Simulation summary

Q: What does HSE06 on r²SCAN+rVV10 geometries give for the tetragonal (P42/nmc) phase of ZrO2 doped with Er on 6.25% of cation sites, with 1.56% of the O sites vacant for charge compensation (lattice-matched to the polar phase's (111) plane under +2% biaxial strain, own minimum-energy orientation, cation disorder from a single Zr30Er2O63 SQS) (remark: not checked against measurements; the tetragonal cell is distorted, and is tetragonal only on average; 4f levels left out)?
A: The highest occupied energy level vs. that of the ferroelectric Pca2_1 film, aligned on the anions is -0.07 eV and the conduction band edge relative to that of the polar Pca21 film, with levels aligned at the anions is 0.62 eV.

Task: estimate the HSE06 on r²SCAN+rVV10 geometries result for the tetragonal (P42/nmc) phase of HfO2 doped with Al on 12.5% of cation sites, with 3.12% of the O sites vacant for charge compensation (lattice-matched to the polar phase's (001) plane under 0% biaxial strain, own minimum-energy orientation, cation disorder from a single Hf28Al4O62 SQS) (remark: not checked against measurements; a more distorted form of the stress-free polar phase is lower; the tetragonal cell is distorted, and is tetragonal only on average).
Answer: highest occupied energy level vs. that of the ferroelectric Pca2_1 film, aligned on the anions -0.03 eV and conduction band edge relative to that of the polar Pca21 film, with levels aligned at the anions 0.39 eV